Calculated properties

Within r2SCAN+rVV10, a (0001)-oriented surface of RbLaPt4 [R-3m] (another cut) is found to have a surface formation energy of 0.8 J/m².